First-principles data

HSE06 at r2SCAN's lattice gives fluorine on the nitrogen site in wurtzite gallium nitride (charge 0, C1 symmetry) an average F–Ga bond length over 2 bonds to the defect F of 1.944 angstrom. DFT (r2SCAN) predicts that F on As's site in zinc-blende GaAs (F-43m) (charge +2, C2v symmetry) has a mean bond length d_F–Ga from the defect F to its 2 nearest Ga atoms (64-atom host supercell, 1×1×1 k-mesh) of 2.063 angstrom and a net integrated spin magnetization of 0 μ_B.